Crystal  Symmetry  System  Functional  Remark  Result
SiO2 film on (1-100)-oriented 4H-SiC  -  Si atom (bonded to 3 C at 1.85 to 1.92 Å; 1.9 Å from the defect's centre; 5.6 Å into the 4H-SiC from the interface) at a C vacancy (charge 0; 5.6 Å into the 4H-SiC from the interface) in a stack  PBEsol ΔSCF on HSE06 geometries  atoms' shifts narrowly missed their lab check; one small model of the interface; the frozen core made Si's shifts 12% too large in test molecules  core-level Si 2p binding-energy shift (relative to the same atom without the defect) -0.51 eV; initial-state part of the Si 2p shift (relative to the same atom without the defect) 0.05 eV; final-state (screening) part of the Si 2p shift (relative to the same atom without the defect) -0.56 eV
Ge (germanium)  -  S–vacancy pair (SGe–VGe), at the measured lattice, charge +1, spin 1/2, about Cs symmetry, nucleus: Ge with 4 Ge at 2.44 to 2.48 Å, 2.48 Å from the atom with the most spin, mean of 2 alike  r2SCAN on HSE06 geometries  probably depends on the cell's size; sensitive to the k-mesh  net spin on the atom (in its Voronoi cell) 0.042 electrons
Si (elemental silicon)  -  Al on a lattice site neighboring Al on a lattice site (AlSi–AlSi), spin-polarized, total moment 1 μB at charge state -1 and 0 μB at charge state -2  DD-r2SCAN  the pair isn't bound at some charges; such values missed their lab check  relaxation energy (charge -1, from the geometry of charge -2) 0.18 eV; Huang Rhys factor (charge -1, from the geometry of charge -2) 6.3; effective phonon energy (charge -1, along the -1/-2 configuration coordinate) 29 meV; relaxation energy (charge -2, from the geometry of charge -1) 0.19 eV; Huang Rhys factor (charge -2, from the geometry of charge -1) 5.9; effective phonon energy (charge -2, along the -1/-2 configuration coordinate) 33 meV
In-Ga-Zn oxide (amorphous, 1:3:6 metal atomic ratio)  -  O atom (bonded to 1 Ga and 2 Zn at 1.83 to 1.96 Å), sample 7, generated by quenching, no defect introduced  DFT-r2SCAN  such values missed their lab check; a learned potential made the glass  quadrupole coupling C_Q of ¹⁷O 5.30 MHz; field-gradient asymmetry η 0.73
CH3(ads) on (Co,Si)-terminated CoSi(100) with PF3(ads) already present at 4.3 nm⁻²  -  lateral cell area: 1.17 nm²  optB88-vdW//rev-vdW-DF2  the same calculation in rev-vdW-DF2 missed its lab check on clean surfaces  adsorption energy (negative if bound) -2.33 eV; change in adsorption energy from the clean surface (positive if weaker) -0.09 eV
Wulff shape of rock salt (Fm-3m) ZnO  -  bare, built from the faces (100), (110)  r2SCAN+rVV10  not checked against measurements  area share of the (100) faces 100 %; area share of the (110) faces 0.0 %
In-Zn-O in the amorphous phase (In:Zn at. ratio 1:5)  -  Zn atom (bonded to 4 O; 3.60 Å from the defect) at an O vacancy (charge 0; the missing O was bonded to 1 In and 3 Zn; nearest metals Zn at 1.6 Å, Zn at 2.1 Å, Zn at 2.3 Å, In at 2.6 Å and Zn at 3.3 Å)  DFT-r2SCAN  not checked against measurements; a learned potential made the glass; with the core hole its sign may differ  initial-state Zn 1s binding-energy shift (relative to its element's mean in the defect-free film) -0.01 eV; initial-state Zn 1s binding-energy shift (relative to the same atom without the defect) 0.12 eV
acetic acid adsorbed on fluorinated hexagonal La2O3(0001), with 15.0 F per nm²  -  molecularly adsorbed at 0.83 per nm²  RPBE-D3//r2SCAN+rVV10  not checked against measurements; one of several forms of this termination; the surface is metastable, as it has a lower form  adsorption energy (negative if bound) -0.87 eV
aqueous reaction Si(NHSiH3)(NH2)2-NHSiH3 + HF + HCl (Si–N cleavage, silicon nitride cluster model)  -  reactants plus 3 explicit H2O, preformed etchant complex conc. 1 M, associative mechanism  PBE0-D3(BJ)/SMD//B3LYP-D4  this method missed its lab check; the change with temperature is unreliable; probably overstates the barrier, as another protonated group would leave first; ωB97M-V's Si-N barriers are far below those from measured etch rates  log10 of the Eyring rate per bond in s⁻¹ (80 °C, 1 mol/L of preassociated etchant) 5.3
Ga-Zn-O in the amorphous phase (Ga:Zn at. ratio 1:5)  -  O atom (bonded to 1 Ga and 2 Zn; 3.10 Å from the defect) at an O vacancy holding two H (charge 0; as two H on metals; the missing O was bonded to 1 Ga and 3 Zn; nearest metals Ga at 1.8 Å, Zn at 2.0 Å, Zn at 2.7 Å, Zn at 2.8 Å and Zn at 3.1 Å)  LAK on r2SCAN geometries  such values missed their lab check; a learned potential made the glass  quadrupole coupling C_Q of ¹⁷O 3.35 MHz
β-trisilicon tetranitride  -  O replacing N neighboring H at an interstitial site (O_N–H_i), N site with Si coordination number 3 and average bond distance 1.73 Å, supercell moment 1 μB for charge -1, 0 μB for charge -2, metastable atomic arrangement for charge -2  DFT-r2SCAN  one charge is never the lowest (negative U); the pair isn't bound at some charges; this method missed its lab check  transition level above valence band (-1/-2) 4.77 eV; transition level below conduction band (-1/-2) 0.22 eV
gaseous W(PF3)4  -  name: tetrakis(trifluorophosphine)tungsten  G0W0@ωB97X-D3(BJ)//ωB97X-D3(BJ)  not checked against measurements  binding energy of occupied level 13 (counted from the highest, with levels of like energy grouped) 18.2 eV; binding energy of occupied level 14 (counted from the highest, with levels of like energy grouped) 18.9 eV; binding energy of occupied level 15 (counted from the highest, with levels of like energy grouped) 19.3 eV; binding energy of occupied level 16 (counted from the highest, with levels of like energy grouped) 19.6 eV; binding energy of occupied level 17 (counted from the highest, with levels of like energy grouped) 22.1 eV; binding energy of occupied level 18 (counted from the highest, with levels of like energy grouped) 22.7 eV
GaAs (gallium monoarsenide)  -  As on the Ga site neighboring a missing Ga atom (AsGa–VGa), spin-polarized, total moment 2 μB at charge state +1 and 1 μB at charge state 0  DD-r2SCAN  the same atoms are lower as another defect; the spin is unsure  transition level above valence band (+1/0) 0.14 eV; transition level below conduction band (+1/0) 1.20 eV
Ru(0001), with a full layer of H in fcc hollows  -  Al atom (bonded to H and 2 C, and to 2 Ru of the surface) of intact adsorbed AlHMe2, coverage 0.99 per nm²  PBEsol ΔSCF on r2SCAN+rVV10 geometries  not checked against measurements; a bond of the surface opens  core-level Al 2p3/2 binding-energy shift (relative to Al bonded to H and 2 C in gaseous AlHMe2, after adding the adsorbate-free surface's work function) -2.29 eV
α-cristobalite SiO2(101) surface with 4.9 single silanol groups per nm²  -  adsorbed product of the step O-H* + O-WF5* → (O)2WF4* + HF (earlier: WF6 binds at O-H and loses F as HF), coverage = 0.61/nm2  r2SCAN on r2SCAN+rVV10 geometries  the product may have lower forms  shift of the vacuum level by the adsorbate (relative to the adsorbate-free surface) 0.32 eV
RuO2 (ruthenia)  P42/mnm  cleavage along the (100) plane, structure type: rutile, bulk interlayer distance at the cut: 0.50 Å, termination: O on each side  DFT-r2SCAN  -  density of broken bonds 14.4 per nm²; longitudinal elastic stiffness along the plane's normal 325 GPa
molybdenum thermal ALD on the Mo(111) surface by alternating MoO2I2 and HCOOH pulses  -  doses: 10 Pa for 2 s then 100 Pa for 10 s, with 5 s purges  a mean-field microkinetic model on rev-vdW-DF2 (worse than guessing on published processes)  this model missed its lab check; a real surface may go on oxidising; no growth of Mo, with solid MoO2 favoured; that may be false, as this functional puts deposition too far uphill  net Mo growth per cycle (100 °C) 0.00 atoms/nm²; net Mo growth per cycle (200 °C) 0.00 atoms/nm²
wurtzite beryllium monoxide  P63mc  Li replacing Be neighboring H at an interstitial site (Li_Be–H_i), lowest-energy configuration for each charge state  DFT-HSE06  the pair may not be bound; not checked against measurements  transition level above valence band (0/-2) 6.33 eV; pressure coefficient of the transition level's height above the valence band (0/-2) 18 meV/GPa; pressure coefficient of the transition level's depth below the conduction band (0/-2) 32 meV/GPa
amorphous In-Ga-Zn oxide (In:Ga:Zn = 3:1:1)  -  O atom (bonded to 2 In and 1 Ga; 3.44 Å from the defect) at interstitial H (charge +1; as a hydroxyl; nearest metals Zn at 2.4 Å, In at 2.6 Å, In at 2.7 Å, In at 2.8 Å and In at 3.4 Å)  DFT-r2SCAN  not checked against measurements; a learned potential made the glass; without the cell's charged background, about 0.2 eV higher per unit of positive charge; with the core hole its sign may differ  initial-state O 1s binding-energy shift (relative to its element's mean in the defect-free film) -0.18 eV; initial-state O 1s binding-energy shift (relative to the same atom without the defect) 0.00 eV
splitting of surface-bound HCOOH into surface-bound CHOH and O on the iridium (211) surface already carrying 1.6 cyclopentadienyl ligands per square nanometer  -  lateral cell area: 1.82 nm²  harmonic transition-state theory on RPBE//rev-vdW-DF2  -  log10 of the forward rate constant in s⁻¹ (200 °C) 5.6; log10 of the forward rate constant in s⁻¹ (300 °C) 6.8; log10 of the forward rate constant in s⁻¹ (400 °C) 7.6; log10 of the backward rate constant in s⁻¹ (300 °C, per site at unit coverages) 1.9
cubic SiC (3C, F-43m) with 3.12% of the carbon atoms replaced by beryllium (1.5×10²¹ cm⁻³)  -  periodic dopant array, charge state q = 0, cell fixed to the undoped r2SCAN lattice, local symmetry -42m, no SOC  HSE06 on r2SCAN geometries  not checked against measurements; another form is close in energy, and other methods may prefer it; the valence band edge is ill-defined  computed mean energy of the lowest minority-spin impurity band in the gap (above the valence band edge) 0.88 eV; computed bottom of the lowest minority-spin impurity band in the gap (above the valence band edge) 0.88 eV; computed top of the lowest minority-spin impurity band in the gap (above the valence band edge) 1.20 eV; filling of the lowest minority-spin impurity band in the gap 100 %; share on Be of the lowest minority-spin impurity band in the gap 26 %; share on Be's neighbors of the lowest minority-spin impurity band in the gap 29 %
Al3O3N (amorphous)  -  reaction Al-O + NH3 → Al-NH2 + H-O of one molecule with one Al-O bond, at one 1.78 Å bond picked for a low transition state and for a low product, with the attacked Al bonded to 4 O and 1 N, and the leaving O to 3 Al at angles of 131° and 134° to the bond, at the transition state  r2SCAN+rVV10  a learned potential made the glass; other bonds change too; the attacked bond doesn't fully break  Bader charge of the attacked Al 2.49 e; Bader charge of the leaving O -1.57 e; Bader charge of the molecule's N -1.60 e; Bader charge of the transferred H 0.59 e
zinc-blende ZnS  -  Au at an interstitial site (Au_i), using elemental reference phases for the atomic chemical potentials  r2SCAN with HSE06 band edges  a lower state may be missing; not checked against measurements  formation energy with Fermi level in mid gap 2.61 eV; most stable charge with Fermi level in mid gap 1 e
near-interface V_O–N defect in an a-Al2O3/ML MoS2 stack  -  in the amorphous Al2O3, 1.5 Å away from interface 1  HSE06+D3(BJ)  one site in one model; includes a wider rearrangement of the stack; a lower structure may be missing; its depth differs with its charge; not checked against measurements  binding energy (positive if bound) relative to a free N atom (Fermi level at mid-gap of monolayer MoS2) 2.50 eV